We ran harmonic transition-state theory on r2SCAN+rVV10//rev-vdW-DF2 on SiBr₂I₂_ads → SiBrI₂_ads + Br_ads on silicon-terminated tetragonal MoSi₂(112) (remark: the same calculation in rev-vdW-DF2 missed its lab check on barriers; the barrier may be far too high, as the path may not begin at the reactant's lowest pose; the saddle is mainly another motion than the bond's breaking) and found that its log10 of the backward rate constant in s⁻¹ (300 °C, per site at unit coverages) is -5.9 and its log10 of the reaction probability per collision from the gas (300 °C) is -1.9.
When the reaction HCN* → CH* + N* on Si-terminated CoSi2(111) is calculated with harmonic transition-state theory on RPBE//rev-vdW-DF2 (remark: the surface itself rearranges), the log10 of the backward rate constant in s⁻¹ (300 °C, per site at unit coverages) is 10.0.
When the conversion of Mo(NH)Cl₄* and H* to Mo(NH)Cl₃* and HCl* on the mixed Mo–N termination of β-Mo₂N(001) is calculated with harmonic transition-state theory on r2SCAN+rVV10//rev-vdW-DF2 (remark: the same calculation in rev-vdW-DF2 missed its lab check on barriers; the program warned about an electronic state; close to its periodic image, so may depend on the cell's size; only an estimate, as no saddle converged), the log10 of the backward rate constant in s⁻¹ (300 °C, per site at unit coverages) is -2.9.
We ran harmonic transition-state theory on r2SCAN+rVV10//rev-vdW-DF2 on the reaction SiH2Cl2* → SiH2Cl* + Cl* on Rh(211) (remark: the same calculation in rev-vdW-DF2 missed its lab check on barriers; a bond is so stretched that an adsorbate may be little more than its pieces; it probably has a faster way to split; the saddle is mainly another motion than the bond's breaking; the slab's lower magnetic state isn't used; further bonds break past the saddle) and found that its log10 of the backward rate constant in s⁻¹ (300 °C, per site at unit coverages) is -9.6.
When the reaction of adsorbed Al(CH₃CH(CH₂)CH₃)2 with adsorbed TiI₄ to form adsorbed Al(CH₃CH(CH₂)CH₃)2I and TiI₃ on the Al-terminated (110) surface of γ-TiAl is calculated with harmonic transition-state theory on rev-vdW-DF2 (remark: this method missed its lab check on barriers; the program warned about an electronic state; close to its periodic image, so may depend on the cell's size; no saddle was found on the path), the log10 of the backward rate constant in s⁻¹ (300 °C, per site at unit coverages) is 1.5.
When the reaction TiBr4* + Si* → TiBr3* + SiBr* on Si-terminated C49-TiSi2(021) (axes a < c < b) is calculated with harmonic transition-state theory on RPBE//rev-vdW-DF2 (remark: the surface itself rearranges; the path may rise further; only an estimate, as no saddle converged), the log10 of the backward rate constant in s⁻¹ (300 °C, per site at unit coverages) is 6.0.
When the reaction CH2OH* → CHOH* + H* on Si-terminated NbSi2(10-12) is calculated with harmonic transition-state theory on r2SCAN+rVV10//rev-vdW-DF2 (remark: the same calculation in rev-vdW-DF2 missed its lab check on barriers; the surface itself rearranges), the log10 of the backward rate constant in s⁻¹ (300 °C, per site at unit coverages) is 7.0.
When CHC* → C2* + H* on Si-precovered Co/Si-terminated CoSi(100) (13.7 Si/nm²) (supercell area of 1.17 nm²) is calculated with harmonic transition-state theory on r2SCAN+rVV10//rev-vdW-DF2 (remark: the same calculation in rev-vdW-DF2 missed its lab check on clean surfaces' barriers; the surface itself rearranges; the layer rearranges into a higher form than its reference, and a lower one may exist; the slab's lower magnetic state isn't used), the log10 of the backward rate constant in s⁻¹ (300 °C, per site at unit coverages) is 2.5.
We ran harmonic transition-state theory on r2SCAN+rVV10//rev-vdW-DF2 on the reaction star-C4* → CCC* + C* on Ni-terminated δ-Ni2Si(100) (axes b < a < c) (star-C4: three bare carbon atoms around a fourth) (remark: the same calculation in rev-vdW-DF2 missed its lab check on barriers) and found that its log10 of the backward rate constant in s⁻¹ (300 °C, per site at unit coverages) is 3.8.
When *AlH(CH₃)₂I → *AlH(CH₃)₂ + *I on Al₃Ti(110) (Al-terminated) is calculated with harmonic transition-state theory on rev-vdW-DF2 (remark: this method missed its lab check on barriers; the path may not begin at the reactant's pose), the log10 of the backward rate constant in s⁻¹ (300 °C, per site at unit coverages) is 11.2.
We ran harmonic transition-state theory on optB88-vdW//rev-vdW-DF2 on the reaction Al(CH3)2(Cp)* → Al(CH3)(Cp)* + CH3* on Al-terminated θ-CuAl2(001) (remark: the same calculation in rev-vdW-DF2 missed its lab check on barriers; a bond is so stretched that an adsorbate may be little more than its pieces) and found that its log10 of the backward rate constant in s⁻¹ (300 °C, per site at unit coverages) is 8.1.
We ran harmonic transition-state theory on optB88-vdW//rev-vdW-DF2 on the surface reaction CH(ad) → C(ad) + H(ad) on Mo(110) with coadsorbed oxygen at 10.7 atoms/nm² (supercell area of 1.12 nm²) (remark: the same calculation in rev-vdW-DF2 missed its lab check on clean surfaces' barriers; the layer rearranges into a lower form than its reference; the layer has a lower arrangement that the search missed; the layer rearranges into a higher form than its reference, and a lower one may exist) and found that its log10 of the backward rate constant in s⁻¹ (300 °C, per site at unit coverages) is 4.0.
When the elementary step Al(CH₃CH(CH₂)CH₃)2* + TaCl₅* → Al(CH₃CH(CH₂)CH₃)2Cl* + TaCl₄* over Al₃Ta(110) with Al termination is calculated with harmonic transition-state theory on RPBE//rev-vdW-DF2 (remark: a pose with a barely broken bond is lower; the program warned about an electronic state), the log10 of the backward rate constant in s⁻¹ (300 °C, per site at unit coverages) is -1.7.
We ran harmonic transition-state theory on optB88-vdW//rev-vdW-DF2 on the reaction CH2NCH* → CH2NC* + H* on Si-terminated NiSi2(111) (remark: the same calculation in rev-vdW-DF2 missed its lab check on barriers) and found that its log10 of the backward rate constant in s⁻¹ (300 °C, per site at unit coverages) is 6.2.
When CNH_ads → CN_ads + H_ads on silicon-terminated tetragonal WSi₂(112) is calculated with harmonic transition-state theory on r2SCAN+rVV10//rev-vdW-DF2 (remark: the same calculation in rev-vdW-DF2 missed its lab check on barriers), the log10 of the backward rate constant in s⁻¹ (300 °C, per site at unit coverages) is -0.2.
When decomposition of adsorbed COH to adsorbed OH and adsorbed atomic carbon on Ni/Si-terminated NiSi(111) is calculated with harmonic transition-state theory on r2SCAN+rVV10//rev-vdW-DF2 (remark: the same calculation in rev-vdW-DF2 missed its lab check on barriers; the surface itself rearranges), the log10 of the backward rate constant in s⁻¹ (300 °C, per site at unit coverages) is -5.5.
When the reaction H2* → 2 H* on Al-terminated RuAl(100) precovered with 7.4 Al per nm² (supercell area of 1.07 nm²) is calculated with harmonic transition-state theory on optB88-vdW//rev-vdW-DF2 (remark: the same calculation in rev-vdW-DF2 missed its lab check on clean surfaces' barriers), the log10 of the backward rate constant in s⁻¹ (300 °C, per site at unit coverages) is 7.3 and the log10 of the reaction probability per collision from the gas (300 °C) is -7.1.
When WOI₄* dissociation to WOI₃* + I* at the (110) surface of tungsten is calculated with harmonic transition-state theory on optB88-vdW//rev-vdW-DF2 (remark: the same calculation in rev-vdW-DF2 missed its lab check on barriers; a reactant or product has no intact minimum), the log10 of the backward rate constant in s⁻¹ (300 °C, per site at unit coverages) is 4.5.
We ran harmonic transition-state theory on optB88-vdW//rev-vdW-DF2 on the reaction Pt(MeCp)(CH3)3* → Pt(cyclo[C(CH2)CHCHCHCH])(CH3)3* + H* on Si-terminated PtSi(011) (axes b < a < c) (remark: the same calculation in rev-vdW-DF2 missed its lab check on barriers; a pose with a barely broken bond is lower) and found that its log10 of the backward rate constant in s⁻¹ (300 °C, per site at unit coverages) is -0.1.
We ran harmonic transition-state theory on RPBE//rev-vdW-DF2 on the reaction RuCp2* → Ru(cyclo[CCHCHCHCH])(Cp)* + H* on Ru(0001) and found that its log10 of the backward rate constant in s⁻¹ (300 °C, per site at unit coverages) is -3.9 and its log10 of the reaction probability per collision from the gas (300 °C) is -8.8.
When the reaction Cu(hfac)(cod)* + H* → Cu(cod)* + Hhfac* on Cu(111) (Hhfac: hexafluoroacetylacetone (enol), cod: 1,5-cyclooctadiene, hfac: hexafluoroacetylacetonate) is calculated with harmonic transition-state theory on rev-vdW-DF2 (remark: this method missed its lab check on barriers; a lower minimum than the products' lies just after the saddle; DFT didn't follow the whole path), the log10 of the backward rate constant in s⁻¹ (300 °C, per site at unit coverages) is 9.3.
When the reaction CoH(PF3)2* → CoH(PF3)* + PF3* on Co(0001) is calculated with harmonic transition-state theory on rev-vdW-DF2 (remark: this method missed its lab check on barriers; a ligand is bound by another atom than usual; an earlier saddle may be higher; the saddle is mainly another motion than the bond's breaking), the log10 of the backward rate constant in s⁻¹ (300 °C, per site at unit coverages) is 6.8.
We ran harmonic transition-state theory on r2SCAN+rVV10//rev-vdW-DF2 on the reaction Rh(CH3CH(CH2)CH3)F5* → Rh(CH3C(CH2)CH3)F5* + H* on Al/Rh-terminated RhAl(110) (remark: the same calculation in rev-vdW-DF2 missed its lab check on barriers; only an estimate, as no saddle converged; a reactant or product has no intact minimum) and found that its log10 of the backward rate constant in s⁻¹ (300 °C, per site at unit coverages) is 3.1.
We ran harmonic transition-state theory on rev-vdW-DF2 on the decomposition of adsorbed Ta(NH₂)Br₄ to adsorbed Ta(NH₂)Br₃ and adsorbed Br on the nitrogen-terminated (101̄1) face of ε-TaN (remark: this method missed its lab check on barriers; no saddle, as the path falls straight to the products; a reactant or product has no intact minimum) and found that its log10 of the backward rate constant in s⁻¹ (300 °C, per site at unit coverages) is -3.3.
We ran harmonic transition-state theory on RPBE//rev-vdW-DF2 on NH₂(a) + O(a) → NH(a) + OH(a) on CsCl-type RuSi(110) (Ru/Si-terminated) and found that its log10 of the backward rate constant in s⁻¹ (300 °C, per site at unit coverages) is 5.7.
We ran harmonic transition-state theory on r2SCAN+rVV10//rev-vdW-DF2 on *CH₂OH → *CH₂ + *OH on the Si-terminated (101̄2) facet of TaSi₂ (remark: the same calculation in rev-vdW-DF2 missed its lab check on barriers; the surface itself rearranges) and found that its log10 of the backward rate constant in s⁻¹ (300 °C, per site at unit coverages) is -5.8.
We ran harmonic transition-state theory on r2SCAN+rVV10//rev-vdW-DF2 on the reaction AlH(Me-amd)* → Al(Me-amd)* + H* on Ir(111) (Me-amd: N,N'-dimethylacetamidinate) (remark: the same calculation in rev-vdW-DF2 missed its lab check on barriers) and found that its log10 of the backward rate constant in s⁻¹ (300 °C, per site at unit coverages) is 12.7.
When the reaction CH3C* → CH3* + C* on Sc/Si-terminated ScSi(010) (axes c < a < b) is calculated with harmonic transition-state theory on r2SCAN+rVV10//rev-vdW-DF2 (remark: the same calculation in rev-vdW-DF2 missed its lab check on barriers; the program warned about an electronic state), the log10 of the backward rate constant in s⁻¹ (300 °C, per site at unit coverages) is 2.5.
When the decomposition of adsorbed SiCl₃N(C(CH₃)(NCH₃))(CH₃) to adsorbed Me-amd and SiCl₃ on Si-terminated MnP-type RhSi(011) (lattice parameters b < a < c) (Me-amd: N,N'-dimethylacetamidinate) is calculated with harmonic transition-state theory on RPBE//rev-vdW-DF2 (remark: a lower path, on which other bonds change too, may exist; only an estimate, as no saddle converged), the log10 of the backward rate constant in s⁻¹ (300 °C, per site at unit coverages) is -9.9 and the log10 of the reaction probability per collision from the gas (300 °C) is -22.2.
We ran harmonic transition-state theory on optB88-vdW//rev-vdW-DF2 on the elementary step AlHF* → AlF* + H* at the Al/Ir-terminated (110) surface of IrAl (remark: the same calculation in rev-vdW-DF2 missed its lab check on barriers) and found that its log10 of the backward rate constant in s⁻¹ (300 °C, per site at unit coverages) is 10.7.
When the elementary step SiH₃I* → SiH₃* + I* at the Si/Ti-terminated (0001) surface of Ti₅Si₃ is calculated with harmonic transition-state theory on rev-vdW-DF2 (remark: this method missed its lab check on barriers; the program warned about an electronic state; it probably has a faster way to split), the log10 of the backward rate constant in s⁻¹ (300 °C, per site at unit coverages) is -4.8 and the log10 of the reaction probability per collision from the gas (300 °C) is 0.0.
We ran harmonic transition-state theory on optB88-vdW//rev-vdW-DF2 on the reaction SiH3SiH2SiH2* → SiH2SiH2* + SiH3* on Si-terminated TiSi(210) (axes b < c < a) (remark: the same calculation in rev-vdW-DF2 missed its lab check on barriers) and found that its log10 of the backward rate constant in s⁻¹ (300 °C, per site at unit coverages) is 6.2.